Calculations on C on O's site near the interface of amorphous Al2O3 on β-Ga2O3(-201) (0.8 Å into the β-Ga2O3 from interface 1) with TASK (remark: one site in one model; a metastable level in HSE06; the defect moves or rebonds away from this site; includes a wider rearrangement of the stack; the same calculation in HSE06 missed its lab check) yield a (+6/+5) charge transition level above the VBM of β-Ga₂O₃ of 2.19 eV.
Calculations on an oxygen vacancy close to the interface between amorphous SiO₂ and (010) β-Ga₂O₃ (2.4 Å into the β-Ga2O3 from interface 1, at a site bonded to 4 Ga) with TASK (remark: one site in one model; a metastable level in HSE06; the same calculation in HSE06 missed its lab check) yield a (+2/+1) charge transition level above the VBM of β-Ga₂O₃ of 2.99 eV and a (+1/0) charge transition level above the VBM of β-Ga₂O₃ of 2.23 eV.